pristine W(110), tris(dimethylamino)silane adsorbed on a full inhibitor layer of (dimethylamino)trimethylsilane (bound by SiMe3(NMe2) → SiC5H14N* + ½ H2; 2.0 per nm²), less one molecule per cell,, 1.48 nm² periodic slab, gas held at 10 Pa by transition-state theory on rev-vdW-DF2//r2SCAN+rVV10 (remark: not checked against measurements; with estimated vibrations) → log10 of the equilibrium site occupancy (fraction of sites) by the intact molecule at 250 °C, neglecting reactions -6.1
a-Si₃N₄ surface bearing 4.3 NH₂ groups and 4.3 NH groups per nm², SiHCl3 adsorbed, 1.16 nm² periodic slab, gas held at 10 Pa by transition-state theory on optB88-vdW//r2SCAN+rVV10 (remark: not checked against measurements; includes a surface proton's move; one patch of a glass that a learned potential made; the slab has a lower form) → log10 of the equilibrium site occupancy (fraction of sites) by the intact molecule at 250 °C, neglecting reactions -5.4
amorphous SiO2 with 4.1 OH per nm², MoO2Cl2 adsorbed on a full inhibitor layer of pyridine (bound by pyridine → pyridine*; 2.1 per nm²), less one molecule per cell,, 1.45 nm² cell, gas at 10 Pa by transition-state theory on r2SCAN+rVV10 (remark: not checked against measurements; one patch of a glass that a learned potential made; the slab has a lower form; with estimated vibrations) → log10 of the equilibrium site occupancy (fraction of sites) by the intact molecule at 400 °C, neglecting reactions -6.0
bare TiN(100), (2,4-dimethylpentadienyl)(ethylcyclopentadienyl)ruthenium adsorbed on a full inhibitor layer of acetic acid (bound by AcOH → C2H3O2* + ½ H2; 5.6 per nm²), less one molecule per cell,, 1.78 nm² cell, gas at 10 Pa by transition-state theory on optB88-vdW//r2SCAN+rVV10 (remark: not checked against measurements; with estimated vibrations) → log10 of the equilibrium site occupancy (fraction of sites) by the intact molecule at 250 °C, neglecting reactions -1.9
pristine Ru(0001), (cyclopentadienyl)tris(dimethylamido)hafnium adsorbed on a full inhibitor layer of thiophene (bound by thiophene → C4H4S*; 2.5 per nm²), less one molecule per cell,, 1.57 nm² periodic slab, gas held at 10 Pa by transition-state theory on rev-vdW-DF2//r2SCAN+rVV10 (remark: not checked against measurements; with estimated vibrations) → log10 of the equilibrium site occupancy (fraction of sites) by the intact molecule at 250 °C, neglecting reactions -9.4
OH-terminated amorphous Al₂O₃ (7.2 OH nm⁻²), Mo(CO)6 adsorbed on a full inhibitor layer of pivalic acid (bound by tBuCOOH + OH* → C5H9O2* + H2O; 3.6 per nm²), less one molecule per cell,, 1.11 nm² periodic slab, gas held at 10 Pa by transition-state theory on ωB97M-V//r2SCAN+rVV10 (remark: not checked against measurements; one patch of a glass that a learned potential made; the slab has a lower form; with estimated vibrations) → log10 of the equilibrium site occupancy (fraction of sites) by the intact molecule at 250 °C, neglecting reactions -7.9
pristine Cu(111), bis(ethylcyclopentadienyl)ruthenium adsorbed on a full inhibitor layer of diethyl sulfide (bound by Et2S → C4H9S* + ½ H2; 2.7 per nm²), less one molecule per cell,, 1.48 nm² periodic slab, gas held at 10 Pa by transition-state theory on rev-vdW-DF2//r2SCAN+rVV10 (remark: not checked against measurements; with estimated vibrations) → log10 of the equilibrium site occupancy (fraction of sites) by the intact molecule at 250 °C, neglecting reactions -7.1
OH-terminated amorphous HfO₂ (6.7 OH nm⁻²), (cyclopentadienyl)trimethoxohafnium adsorbed on a full inhibitor layer of bis(dimethylamino)dimethylsilane (bound by SiMe2(NMe2)2 + H* → SiC4H12N* + C2H7N; 1.7 per nm²), 1.19 nm² periodic slab, gas held at 10 Pa by transition-state theory on r2SCAN+rVV10 (remark: not checked against measurements; one patch of a glass that a learned potential made; with estimated vibrations) → log10 of the equilibrium site occupancy (fraction of sites) by the intact molecule at 250 °C, neglecting reactions -7.1